Computed values

* TiSiC$_{2}$ in P3m1, No. 156, (11$\bar{2}$0) surface plane, 4.9 Å film: r2SCAN computed minimum vertical band gap 0.729 eV